Computed values

crystal  space group  case  method  remark  mean initial-state P 2p binding energy shift of 3 atoms at 2.8 Å from the defect centre, relative to the pristine crystal [eV]  mean initial-state In 3d binding energy shift of 3 atoms at 3.3 Å from the defect centre, relative to the pristine crystal [eV]  mean initial-state In 3d binding energy shift of 5 atoms at 4.2 Å from the defect centre, relative to the pristine crystal [eV]  mean initial-state In 3d binding energy shift of 3 atoms at 5.0 Å from the defect centre, relative to the pristine crystal [eV]  mean initial-state P 2p binding energy shift of 2 atoms at 5.4 Å from the defect centre, relative to the pristine crystal [eV]
zinc-blende InP  F-43m  Be on In's site next to S on P's site, charge 0  r2SCAN  such values missed their lab check, which had only other elements; one k-point can split like atoms by about 0.3 eV  -0.17  0.43  -0.03  -0.05  0.11